DFT results

| Formula | Symmetry | Case | Functional | Remark | Result |
|---|---|---|---|---|---|
| cubic S<sub>3</sub>SeZn<sub>4</sub> | P-43m | N<sub>Se</sub> center, atomically ordered alloy | r²SCAN | this charge state isn't settled | distance from the N atom to its nearest neighbour, Zn (charge 0) 1.98 Å; displacement of the N atom from the lattice site (charge 0) 0.03 Å |
| m-hafnium oxide | - | (Cu<sub>i</sub>–Sc<sub>Hf</sub>) defect complex, charge -1, spin 1/2, about C1 symmetry, nucleus: Hf with 7 O at 2.03 to 2.28 Å, 4.35 Å from the atom with the most spin | HSE06 | hardly checked against measurements for such a metal; this charge is never the stable one; the orbital term is left out, and may be large; the isotropic part lacks core polarization | isotropic ¹⁷⁷Hf hyperfine coupling a 41.9 MHz; axial ¹⁷⁷Hf hyperfine coupling b (A∥ = a + 2b) 1.18 MHz |
| am-InGaZnO<sub>4</sub> | - | Ga atom (bonded to 5 O; to 4 O without the defect; 2.59 Å from the defect) at interstitial H (charge +1; as a hydroxyl; nearest metals Zn at 2.6 Å, In at 2.6 Å, Ga at 2.6 Å, In at 2.7 Å and Zn at 2.8 Å) | HSE06 on r²SCAN geometries | such values missed their lab check; a learned potential made the glass; includes a lasting rearrangement of the glass | quadrupole coupling C_Q of ⁷¹Ga -15.9 MHz |
| a-In-Ga-O (cation ratio In:Ga = 1:2) | - | O atom (bonded to 3 Ga; 3.97 Å from the defect) at interstitial H (charge +1; as a hydroxyl; nearest metals Ga at 2.4 Å, Ga at 2.4 Å, Ga at 3.0 Å, Ga at 3.1 Å and In at 3.4 Å) | HSE06 on r²SCAN geometries | such values missed their lab check; a learned potential made the glass | quadrupole coupling C_Q of ¹⁷O 5.54 MHz |
| a regular Si-Si bond with added OH near the interface of SiO2 on Si0.75Ge0.25(001) strained to Si | - | 1.6 Å into the Si0.75Ge0.25 from interface 1 | r²SCAN | one site in one model; a metastable level in HSE06; a lower structure may be missing; its depth differs with its charge; the same calculation in HSE06 missed its lab check | transition level above valence band of Si0.75Ge0.25 (0/-1) 0.31 eV |
| argutite (germanium dioxide) | - | Tc<sub>Ge</sub> center, energetically preferred configuration in each charge state | r²SCAN | the supercell may bias an open shell's anisotropy; not checked against measurements | lowest principal value of the elastic dipole (positive if it expands the crystal) (charge 0) 6.5 eV; middle principal value of the elastic dipole (positive if it expands the crystal) (charge 0) 9.5 eV; highest principal value of the elastic dipole (positive if it expands the crystal) (charge 0) 13.8 eV |
| the reaction AlH(CH3)2* → Al(CH3)2* + H* on Al-terminated θ-CuAl2(001) precovered with 2.2 dmap per nm² | - | 1.83 nm² cell, dmap: 1-dimethylamino-2-propoxide | harmonic transition-state theory on r²SCAN+rVV10//rev-vdW-DF2 | the same calculation in rev-vdW-DF2 missed its lab check on clean surfaces' barriers; the layer rearranges into a higher form than its reference, and a lower one may exist; the surface itself rearranges | log10 of the forward rate constant in s⁻¹ (200 °C) 7.8; log10 of the forward rate constant in s⁻¹ (300 °C) 8.8; log10 of the forward rate constant in s⁻¹ (400 °C) 9.4 |
| reaction Ni(CH2CHCH2)(Cp)* → Ni(Cp)* + CH2CHCH2* on Ni/Si-terminated NiSi(111) precovered with 5.2 Cl per nm² | - | supercell area of 1.16 nm² | harmonic transition-state theory on rev-vdW-DF2 | this method missed its lab check on clean surfaces' barriers; the layer rearranges into a higher form than its reference, and a lower one may exist; the search may have missed a lower arrangement of the layer; may be too fast, as any rise to the separated fragments isn't counted | log10 of the forward rate constant in s⁻¹ (200 °C) 1.9; log10 of the forward rate constant in s⁻¹ (300 °C) 3.6; log10 of the forward rate constant in s⁻¹ (400 °C) 4.8; log10 of the reaction probability per collision from the gas (300 °C, if the layer doesn't block it) -7.8 |